- hexagonal SiGe (No. 186), +1% biaxial strain in the (10-10) plane: hybrid DFT (HSE06) lowest optical phonon frequency at Γ (imaginary shown as negative) 68.63 cm⁻¹
- LaFe2Ge2 (I4/mmm), +1.6% uniaxial strain along [100]: HSEsol lowest optical phonon frequency at Γ (imaginary shown as negative) 112.5 cm⁻¹
- orthorhombic V$_{3}$Cu (No. 65), at 5 GPa: DFT (LDA) lowest optical phonon frequency at Γ (imaginary shown as negative) 100.9 cm⁻¹
- monoclinic Ti$_{2}$SSe$_{3}$ (No. 12), on the lattice of Hf2SSe3: rVV10 lowest optical phonon frequency at Γ (imaginary shown as negative) -99.95 cm⁻¹